[r2SCAN] Rb2TlPdCl5 (Pmma): calculated band gap = 0.91 eV